Computed values

An O atom (bonded to 4 In; to 3 In without the defect; 2.96 Å from the defect) at an O vacancy holding one H (charge -1; as H on metal; the missing O was bonded to 3 In; nearest metals In at 2.1 Å, In at 2.4 Å, In at 2.5 Å, In at 3.2 Å and In at 3.6 Å) in non-crystalline In2O3 was studied in r2SCAN (remark: such values missed their lab check; a learned potential made the glass; it may ionize in a larger cell; metals trap two of the electrons, and in HSE06 such forms are almost never as stable as charge +1; includes a lasting rearrangement of the glass), where its nuclear quadrupole coupling constant C_Q of ¹⁷O equals -4.26 MHz and its quadrupolar asymmetry parameter η_Q equals 0.51.

An O atom (neighbours Ga at 1.82 Å (which has 4 O), Ga at 1.84 Å (4 O), In at 2.23 Å (6 O); 2.35 Å from the defect) at interstitial H (charge -1; as H on metal; nearest metals Ga at 1.6 Å, Zn at 2.0 Å, Ga at 2.7 Å, Ga at 2.8 Å and Zn at 3.0 Å) in a-InGaZnO4 (cooling rate 3 K/ps) was studied in HSE06 on r2SCAN geometries (remark: such values missed their lab check; a learned potential made the glass; usually not the lowest form at this charge), where its nuclear quadrupole coupling constant C_Q of ¹⁷O equals 4.55 MHz and its quadrupolar asymmetry parameter η_Q equals 0.59.

Within r2SCAN, an O atom (neighbours Zn at 1.88 Å (which has 4 O), In at 2.02 Å (5 O), In at 2.12 Å (6 O); 3.77 Å from the defect) at an O vacancy holding one H (charge +1; as H on metal; the missing O was bonded to 1 In, 1 Ga and 2 Zn; nearest metals Zn at 1.9 Å, In at 2.0 Å, Ga at 2.9 Å, Zn at 3.5 Å and Zn at 3.6 Å) in non-crystalline In–Ga–Zn oxide with [In]:[Ga]:[Zn] = 5:1:6 (remark: such values missed their lab check; a learned potential made the glass; includes a lasting rearrangement of the glass; the sign means little, as η is near 1) is found to have a nuclear quadrupole coupling constant C_Q of ¹⁷O of 4.19 MHz and a quadrupolar asymmetry parameter η_Q of 0.91.

Within r2SCAN with semicore states, an O atom (bonded to 2 In and 2 Zn at 1.95 to 2.51 Å) in non-crystalline In–Ga–Zn oxide with [In]:[Ga]:[Zn] = 4:2:3 (non-defective cell, melt-quench realization 1) (remark: such values missed their lab check; a learned potential made the glass) is found to have a nuclear quadrupole coupling constant C_Q of ¹⁷O of -3.17 MHz.

An O atom (bonded to 3 Ga; 3.92 Å from the defect) at an O vacancy holding one H (charge +1; as H on metal; the missing O was bonded to 3 Ga; nearest metals Ga at 1.7 Å, Ga at 2.0 Å, Ga at 2.0 Å, Ga at 2.9 Å and Ga at 3.1 Å) in non-crystalline Ga2O3 was studied in HSE06 on r2SCAN geometries (remark: such values missed their lab check; a learned potential made the glass), where its nuclear quadrupole coupling constant C_Q of ¹⁷O equals 6.29 MHz.

An O atom (bonded to 1 In and 2 Ga; 3.85 Å from the defect) at interstitial H (charge -1; as a hydroxyl; nearest metals Zn at 2.4 Å, In at 2.7 Å, In at 2.8 Å, Ga at 2.8 Å and Ga at 3.0 Å) in non-crystalline In–Ga–Zn oxide with [In]:[Ga]:[Zn] = 1:3:2 was studied in HSE06 on r2SCAN geometries (remark: such values missed their lab check; a learned potential made the glass; it may ionize in a larger cell; metals trap two of the electrons, and in HSE06 such forms are almost never as stable as charge +1), where its nuclear quadrupole coupling constant C_Q of ¹⁷O equals -4.20 MHz.

An O atom (bonded to 1 In, 1 Ga and 1 Zn; 3.22 Å from the defect) at an O vacancy (charge +2; the missing O was bonded to 3 In and 1 Ga; nearest metals In at 2.2 Å, In at 2.4 Å, Ga at 2.6 Å, In at 2.8 Å and In at 3.8 Å) in non-crystalline In–Ga–Zn oxide with [In]:[Ga]:[Zn] = 4:1:1 was studied in HSE06 on r2SCAN geometries (remark: such values missed their lab check; a learned potential made the glass), where its nuclear quadrupole coupling constant C_Q of ¹⁷O equals 6.97 MHz.

An O atom (bonded to 3 In and 1 Zn; 4.00 Å from the defect) at interstitial H (charge +1; as a hydroxyl; nearest metals In at 2.6 Å, In at 2.7 Å, In at 2.7 Å, Zn at 2.8 Å and Ga at 3.2 Å) in non-crystalline In–Ga–Zn oxide with [In]:[Ga]:[Zn] = 2:1:1 was studied in r2SCAN (remark: such values missed their lab check; a learned potential made the glass), where its nuclear quadrupole coupling constant C_Q of ¹⁷O equals -3.52 MHz and its quadrupolar asymmetry parameter η_Q equals 0.51.

An O atom (bonded to 1 In, 1 Ga and 2 Zn; to 1 Ga and 2 Zn without the defect; 3.88 Å from the defect) at interstitial H (charge -1; as H on metal; nearest metals Zn at 1.6 Å, In at 1.9 Å, In at 3.0 Å, Zn at 3.3 Å and Zn at 3.3 Å) in non-crystalline In–Ga–Zn oxide with [In]:[Ga]:[Zn] = 2:2:1 was studied in r2SCAN (remark: such values missed their lab check; a learned potential made the glass; usually not the lowest form at this charge; includes a lasting rearrangement of the glass), where its nuclear quadrupole coupling constant C_Q of ¹⁷O equals -2.75 MHz and its quadrupolar asymmetry parameter η_Q equals 0.73.

Within r2SCAN, an O atom (bonded to 3 In and 1 Ga; 3.21 Å from the defect) at interstitial H (charge +1; as a hydroxyl; nearest metals Zn at 2.4 Å, In at 2.7 Å, In at 2.9 Å, In at 2.9 Å and In at 2.9 Å) in non-crystalline In–Ga–Zn oxide with [In]:[Ga]:[Zn] = 5:1:3 (remark: such values missed their lab check; a learned potential made the glass; includes a lasting rearrangement of the glass) is found to have a nuclear quadrupole coupling constant C_Q of ¹⁷O of -3.03 MHz and a quadrupolar asymmetry parameter η_Q of 0.88.

An O atom (bonded to 3 In and 1 Ga at 1.89 to 2.33 Å) in amorphous In-Ga-Zn oxide (In:Ga:Zn = 10:1:1) (defect-free, quenched sample 1) was studied in HSE06 on r2SCAN geometries (remark: such values missed their lab check; a learned potential made the glass), where its nuclear quadrupole coupling constant C_Q of ¹⁷O equals -2.41 MHz.

An O atom (bonded to 2 In and 1 Ga at 1.82 to 2.16 Å) in non-crystalline In–Ga–Zn oxide with [In]:[Ga]:[Zn] = 1:2:1 (non-defective cell, melt-quench realization 1) was studied in r2SCAN with semicore states (remark: such values missed their lab check; a learned potential made the glass), where its nuclear quadrupole coupling constant C_Q of ¹⁷O equals 4.65 MHz.

Within r2SCAN with semicore states, an O atom (bonded to 4 In at 2.07 to 2.28 Å) in amorphous In-Zn-O with In:Zn = 5:1 (non-defective cell, melt-quench realization 2) (remark: such values missed their lab check; a learned potential made the glass) is found to have a nuclear quadrupole coupling constant C_Q of ¹⁷O of 3.86 MHz.

An O atom (bonded to 2 Ga and 1 Zn; 2.88 Å from the defect) at an O vacancy (charge +2; the missing O was bonded to 1 Ga and 3 Zn; nearest metals Zn at 2.2 Å, Ga at 2.5 Å, Zn at 2.6 Å, Zn at 2.7 Å and Zn at 3.4 Å) in non-crystalline In–Ga–Zn oxide with [In]:[Ga]:[Zn] = 1:3:6 was studied in r2SCAN (remark: such values missed their lab check; a learned potential made the glass), where its nuclear quadrupole coupling constant C_Q of ¹⁷O equals 5.62 MHz and its quadrupolar asymmetry parameter η_Q equals 0.51.

Within r2SCAN with semicore states, an O atom (bonded to 1 In and 3 Zn at 1.96 to 2.12 Å) in amorphous In-Zn-O with In:Zn = 1:1 (non-defective cell, melt-quench realization 3) (remark: such values missed their lab check; a learned potential made the glass; the sign means little, as η is near 1) is found to have a nuclear quadrupole coupling constant C_Q of ¹⁷O of -2.01 MHz.

An O atom (bonded to 3 In and 1 Ga; 2.64 Å from the defect) at an O vacancy (charge +2; the missing O was bonded to 1 In and 2 Ga; nearest metals Ga at 2.1 Å, In at 2.3 Å, Ga at 2.8 Å, In at 3.4 Å and Ga at 3.4 Å) in amorphous In-Ga-O with In:Ga = 3:1 was studied in r2SCAN (remark: such values missed their lab check; a learned potential made the glass; includes a lasting rearrangement of the glass), where its nuclear quadrupole coupling constant C_Q of ¹⁷O equals 2.85 MHz and its quadrupolar asymmetry parameter η_Q equals 0.70.